Calculated properties

Q: What does r2SCAN meta-GGA give for Ti5Rh6Cu (Immm)?
A: The r2SCAN electron-phonon resistivity at 300 K in the lowest-resistivity direction, including any SOC correction is 44.90 μΩ·cm.

Task: estimate the r2SCAN, from the Fermi surface result for A15 Mo3Ge.
Answer: average plasma frequency ωp 5.77 eV

Task: estimate the HSE06 hybrid DFT result for Cu1 In1 Mg2 S4 (Pmn21).
Answer: computed bandgap energy 2.46 eV

Task: estimate the r2SCAN+D4 result for Ge1 Si1 Te3 (P-31m).
Answer: net spin moment 0.00 μB per atom

Q: What does r2SCAN meta-GGA give for a (001)-oriented surface of Al16 Pt3 Sc4 (P4/mmm)?
A: The surface energy γ is 1.23 J/m^2.

Task: estimate the r2SCAN meta-GGA result for Al2 Ir1 Li1 (Fm-3m).
Answer: TD-DFT optical penetration depth δp at λ = 30.4 nm 27.0 nm, TD-DFT optical penetration depth δp at λ = 58.4 nm 21.9 nm, TDDFT reflectance at 30.4 nm 0.59 % and TDDFT reflectance at 58.4 nm 8.5 %

Q: What does r2SCAN, from the optical spectrum give for GeTe2 (P-3m1) (wavelength: 633, thickness: 10)?
A: The Drude plasma frequency is 8.17 eV.

Q: What does r2SCAN meta-GGA give for Ir1 Sc2 Zn1 (Fm-3m)?
A: The net spin moment is 0.00 μB per atom.